Calculated properties

gaseous SeHPh, name: hydrido(phenyl)selenium / G0W0@ωB97X-D3(BJ)//ωB97X-D3(BJ) (remark: not checked against measurements) / E_B of occupied level 13 (numbered from the HOMO, degenerate levels grouped): 22.0 eV / E_B of occupied level 14 (numbered from the HOMO, degenerate levels grouped): 23.7 eV / E_B of occupied level 15 (numbered from the HOMO, degenerate levels grouped): 24.1 eV / E_B of occupied level 16 (numbered from the HOMO, degenerate levels grouped): 26.6 eV
gaseous InH(NMe2), name: (dimethylamido)hydridoindium / G0W0@ωB97X-D3(BJ)//ωB97X-D3(BJ) (remark: not checked against measurements) / E_B of occupied level 13 (numbered from the HOMO, degenerate levels grouped): 19.7 eV / E_B of occupied level 14 (numbered from the HOMO, degenerate levels grouped): 22.6 eV / E_B of occupied level 15 (numbered from the HOMO, degenerate levels grouped): 24.2 eV / E_B of occupied level 16 (numbered from the HOMO, degenerate levels grouped): 27.1 eV
gaseous TiCpCl3, name: trichloro(cyclopentadienyl)titanium / G0W0@ωB97X-D3(BJ)//ωB97X-D3(BJ) (remark: not checked against measurements) / E_B of occupied level 13 (numbered from the HOMO, degenerate levels grouped): 24.2 eV / E_B of occupied level 14 (numbered from the HOMO, degenerate levels grouped): 28.3 eV
gaseous ZrCl2(NMe2)2, name: dichlorobis(dimethylamido)zirconium / G0W0@ωB97X-D3(BJ)//ωB97X-D3(BJ) (remark: not checked against measurements) / E_B of occupied level 13 (numbered from the HOMO, degenerate levels grouped): 15.9 eV / E_B of occupied level 14 (numbered from the HOMO, degenerate levels grouped): 16.3 eV / E_B of occupied level 15 (numbered from the HOMO, degenerate levels grouped): 20.3 eV / E_B of occupied level 16 (numbered from the HOMO, degenerate levels grouped): 23.3 eV / E_B of occupied level 17 (numbered from the HOMO, degenerate levels grouped): 23.6 eV / E_B of occupied level 18 (numbered from the HOMO, degenerate levels grouped): 27.5 eV
gaseous FeI2(CO)3, name: tricarbonyldiiodoiron / G0W0@ωB97X-D3(BJ)//ωB97X-D3(BJ) (remark: not checked against measurements; a ground state's spin is unsure) / E_B of occupied level 13 (numbered from the HOMO, degenerate levels grouped): 10.9 eV / E_B of occupied level 14 (numbered from the HOMO, degenerate levels grouped): 10.9 eV / E_B of occupied level 15 (numbered from the HOMO, degenerate levels grouped): 11.4 eV / E_B of occupied level 16 (numbered from the HOMO, degenerate levels grouped): 11.8 eV / E_B of occupied level 17 (numbered from the HOMO, degenerate levels grouped): 11.9 eV / E_B of occupied level 18 (numbered from the HOMO, degenerate levels grouped): 15.8 eV
gaseous LaCl2(NEtMe), name: dichloro(ethylmethylamido)lanthanum / G0W0@ωB97X-D3(BJ)//ωB97X-D3(BJ) (remark: not checked against measurements) / E_B of occupied level 13 (numbered from the HOMO, degenerate levels grouped): 15.9 eV / E_B of occupied level 14 (numbered from the HOMO, degenerate levels grouped): 16.2 eV / E_B of occupied level 15 (numbered from the HOMO, degenerate levels grouped): 19.4 eV / E_B of occupied level 16 (numbered from the HOMO, degenerate levels grouped): 21.6 eV / E_B of occupied level 17 (numbered from the HOMO, degenerate levels grouped): 22.9 eV / E_B of occupied level 18 (numbered from the HOMO, degenerate levels grouped): 24.2 eV
gaseous AsOCl2, name: dichlorooxoarsenic / G0W0@ωB97X-D3(BJ)//ωB97X-D3(BJ) (remark: not checked against measurements) / E_B of occupied level 13 (numbered from the HOMO, degenerate levels grouped): 14.5 eV / E_B of occupied level 14 (numbered from the HOMO, degenerate levels grouped): 15.1 eV / E_B of occupied level 15 (numbered from the HOMO, degenerate levels grouped): 15.2 eV / E_B of occupied level 16 (numbered from the HOMO, degenerate levels grouped): 15.5 eV / E_B of occupied level 17 (numbered from the HOMO, degenerate levels grouped): 19.2 eV / E_B of occupied level 18 (numbered from the HOMO, degenerate levels grouped): 19.8 eV
gaseous Rh(O)H, name: hydridooxorhodium / G0W0@ωB97X-D3(BJ)//ωB97X-D3(BJ) (remark: not checked against measurements) / E_B of occupied level 13 (numbered from the HOMO, degenerate levels grouped): 27.6 eV / E_B of occupied level 14 (numbered from the HOMO, degenerate levels grouped): 29.3 eV
gaseous MoMe(CO)2, name: dicarbonyl(methyl)molybdenum / G0W0@ωB97X-D3(BJ)//ωB97X-D3(BJ) (remark: not checked against measurements) / E_B of occupied level 13 (numbered from the HOMO, degenerate levels grouped): 21.6 eV / E_B of occupied level 14 (numbered from the HOMO, degenerate levels grouped): 33.4 eV
gaseous SiH(NHtBu)2, name: bis(tert-butylamido)hydridosilicon / G0W0@ωB97X-D3(BJ)//ωB97X-D3(BJ) (remark: not checked against measurements) / E_B of occupied level 13 (numbered from the HOMO, degenerate levels grouped): 14.4 eV / E_B of occupied level 14 (numbered from the HOMO, degenerate levels grouped): 14.8 eV / E_B of occupied level 15 (numbered from the HOMO, degenerate levels grouped): 15.3 eV / E_B of occupied level 16 (numbered from the HOMO, degenerate levels grouped): 15.5 eV / E_B of occupied level 17 (numbered from the HOMO, degenerate levels grouped): 16.0 eV / E_B of occupied level 18 (numbered from the HOMO, degenerate levels grouped): 16.2 eV
gaseous MnO3, name: manganese trioxide / G0W0@ωB97X-D3(BJ)//ωB97X-D3(BJ) (remark: not checked against measurements) / E_B of occupied level 13 (numbered from the HOMO, degenerate levels grouped): 30.5 eV
gaseous Bi(OtBu), name: (tert-butoxo)bismuth / G0W0@ωB97X-D3(BJ)//ωB97X-D3(BJ) (remark: not checked against measurements) / E_B of occupied level 13 (numbered from the HOMO, degenerate levels grouped): 17.5 eV / E_B of occupied level 14 (numbered from the HOMO, degenerate levels grouped): 18.5 eV / E_B of occupied level 15 (numbered from the HOMO, degenerate levels grouped): 19.2 eV / E_B of occupied level 16 (numbered from the HOMO, degenerate levels grouped): 22.3 eV / E_B of occupied level 17 (numbered from the HOMO, degenerate levels grouped): 24.6 eV / E_B of occupied level 18 (numbered from the HOMO, degenerate levels grouped): 29.6 eV
gaseous SiMe2(NHSiMe3), name: dimethyl(trimethylsilylamido)silicon / G0W0@ωB97X-D3(BJ)//ωB97X-D3(BJ) (remark: not checked against measurements) / E_B of occupied level 13 (numbered from the HOMO, degenerate levels grouped): 16.3 eV / E_B of occupied level 14 (numbered from the HOMO, degenerate levels grouped): 16.5 eV / E_B of occupied level 15 (numbered from the HOMO, degenerate levels grouped): 22.0 eV / E_B of occupied level 16 (numbered from the HOMO, degenerate levels grouped): 22.7 eV / E_B of occupied level 17 (numbered from the HOMO, degenerate levels grouped): 25.9 eV
gaseous Se(OEt), name: ethoxoselenium / G0W0@ωB97X-D3(BJ)//ωB97X-D3(BJ) (remark: not checked against measurements) / E_B of occupied level 13 (numbered from the HOMO, degenerate levels grouped): 16.7 eV / E_B of occupied level 14 (numbered from the HOMO, degenerate levels grouped): 19.8 eV / E_B of occupied level 15 (numbered from the HOMO, degenerate levels grouped): 20.2 eV / E_B of occupied level 16 (numbered from the HOMO, degenerate levels grouped): 21.9 eV / E_B of occupied level 17 (numbered from the HOMO, degenerate levels grouped): 24.7 eV / E_B of occupied level 18 (numbered from the HOMO, degenerate levels grouped): 31.7 eV
gaseous MoOCl(OiPr), name: chloro(isopropoxo)oxomolybdenum / G0W0@ωB97X-D3(BJ)//ωB97X-D3(BJ) (remark: not checked against measurements) / E_B of occupied level 13 (numbered from the HOMO, degenerate levels grouped): 13.6 eV / E_B of occupied level 14 (numbered from the HOMO, degenerate levels grouped): 13.6 eV / E_B of occupied level 15 (numbered from the HOMO, degenerate levels grouped): 14.2 eV / E_B of occupied level 16 (numbered from the HOMO, degenerate levels grouped): 14.4 eV / E_B of occupied level 17 (numbered from the HOMO, degenerate levels grouped): 14.5 eV / E_B of occupied level 18 (numbered from the HOMO, degenerate levels grouped): 15.5 eV